{"formula": "loss of one H atom from adsorbed HCHO to the Ru(0001) surface, leaving HCO* and H*, at a CH2CHCHCH2 precoverage of 2.0 per nm²", "case": "1.02 nm² cell", "xc": "harmonic transition-state theory on RPBE//rev-vdW-DF2", "remark": "any barrier to entering the layer is left out", "log10 of the reaction probability per collision from the gas (300 °C, if the layer doesn't block it)": -0.5}
{"formula": "the reaction Ir(hfac)(CO)2* → Ir(CF3C(O)CC(CF3)O)(CO)2* + H* on Ir(111) precovered with 11.2 Al per nm²", "case": "1.61 nm² cell, hfac: hexafluoroacetylacetonate", "xc": "harmonic transition-state theory on r²SCAN+rVV10//rev-vdW-DF2", "remark": "the same calculation in rev-vdW-DF2 missed its lab check on clean surfaces' barriers; the surface itself rearranges; the layer rearranges into a higher form than its reference, and a lower one may exist; the search may have missed a lower arrangement of the layer; only an estimate, as no saddle converged; may be too fast, as any rise to the separated fragments isn't counted; further bonds break past the saddle", "log10 of the reaction probability per collision from the gas (300 °C)": 0.0}